First-principles data

When the (1-11) surface of Ag15Ta14O42 in P-1 is calculated with DFT-r2SCAN (remark: perhaps lowered by a distortion), the γ_surf is 0.86 J/m^2.
When the (11-1) face of thallium promethium chloride (Tl3PmCl6) in P2_1/c is calculated with r2SCAN+rVV10, the γ_surf is 0.25 J/m^2.
When WTeS(11-20) surface in P6_3mc is calculated with DFT-r2SCAN, the γ_surf is 0.85 J/m^2.
When the (201) surface of BaCoGa6 in P4/mmm is calculated with DFT-r2SCAN, the γ_surf is 0.92 J/m^2.
We ran DFT-r2SCAN on the (21-1) surface of TiTaVCo3Sn2Bi in Cm (no spin) (remark: may be polar) and found that its γ_surf is 2.07 J/m^2.
We ran DFT-r2SCAN on intermetallic Zr3Pt4(41-50) surface in R-3 (remark: perhaps lowered by a distortion) and found that its γ_surf is 1.75 J/m^2.
We ran r2SCAN+rVV10 on the (02-21) surface of Al7Te10 in R32 (remark: may be polar) and found that its γ_surf is 0.46 J/m^2.
We ran DFT-r2SCAN on the (310) face of strontium cobalt aluminum oxide (Sr2CoAlO5) in Ima2 (remark: may be polar) and found that its γ_surf is 1.10 J/m^2.
When the (101) surface of CeTaC2 in Pnma is calculated with DFT-r2SCAN, the γ_surf is 1.94 J/m^2.
When the (0001) surface of 2H-NbSe2 in P63/mmc is calculated with r2SCAN+rVV10, the γ_surf is 0.19 J/m^2.
We ran r2SCAN+U on the (11-3) face of calcium vanadium tungsten oxide (Ca2VWO6) in P2_1/c and found that its γ_surf is 1.37 J/m^2.
When Sn4SbTe2(0001) surface in R-3m is calculated with DFT-PBEsol, the γ_surf is 0.12 J/m^2.
We ran RPBE on the (31-1) surface of monoclinic CoGe in C2/m (no spin) and found that its γ_surf is 1.18 J/m^2.
When beta-NaFeO2-type MgSiN2(210) surface is calculated with DFT-r2SCAN, the γ_surf is 2.25 J/m^2.
We ran DFT-r2SCAN on the (010) face of rubidium titanium oxide (Rb2TiO3) in Cmce and found that its γ_surf is 0.20 J/m^2.
We ran DFT-r2SCAN on the (112) face of lanthanum cobalt germanide (LaCoGe3) in I4mm (nonmagnetic calculation) and found that its γ_surf is 1.09 J/m^2.
When pyrochlore Mn2Sb2O7(100) surface is calculated with r2SCAN+U, the γ_surf is 0.92 J/m^2.
When the (010) face of iron cobalt silicide (Fe2CoSi3) in Cmmm is calculated with DFT-r2SCAN, the γ_surf is 1.40 J/m^2.
We ran DFT-r2SCAN on intermetallic FeNi2Rh(221) surface in P4/mmm and found that its γ_surf is 2.40 J/m^2.
We ran DFT-r2SCAN on the (10-14) face of magnesium nickel rhodium silicide (Mg6Ni13Rh3Si7) in R3m (nonmagnetic calculation) and found that its γ_surf is 1.81 J/m^2.
We ran r2SCAN+rVV10 on the (010) surface of Cs2PdBi2 in Cmce and found that its γ_surf is 0.31 J/m^2.
We ran DFT-r2SCAN on ordered Ni2Ge0.5Si0.5(013) surface in P2_1/m (nonmagnetic calculation) and found that its γ_surf is 1.69 J/m^2.
We ran DFT-r2SCAN on intermetallic HfAu9(113) surface in C2/m and found that its γ_surf is 1.03 J/m^2.
When pyrochlore Pb2Os2O7(110) surface is calculated with DFT-r2SCAN, the γ_surf is 0.75 J/m^2.
When intermetallic Y5Co4Ga3(100) surface in Pm is calculated with DFT-r2SCAN, the γ_surf is 1.15 J/m^2.
When the (100) surface of SrPdF4 in I4/mcm is calculated with DFT-r2SCAN, the γ_surf is 0.49 J/m^2.
We ran DFT-r2SCAN on ordered KTa0.5Nb0.5O3(101) surface in P4/mmm and found that its γ_surf is 1.17 J/m^2.
We ran DFT-r2SCAN on the (100) face of magnesium vanadium oxide (Mg7VO8) in Fm-3m and found that its γ_surf is 3.06 J/m^2.
We ran DFT-r2SCAN on the (311) surface of CaAl2O4 in Fd-3m (remark: perhaps lowered by a distortion) and found that its γ_surf is 0.97 J/m^2.
We ran DFT-r2SCAN on the (2-1-12) surface of Li3AgAu2Ga6O12 in P-31m and found that its γ_surf is 0.87 J/m^2.
We ran r2SCAN+rVV10 on YB3O6(110) surface in P-1 and found that its γ_surf is 0.76 J/m^2.
When the (111) face of magnesium tin telluride (Mg22SnTe24) in P-42m is calculated with r2SCAN+rVV10 (remark: may be polar), the γ_surf is 0.52 J/m^2.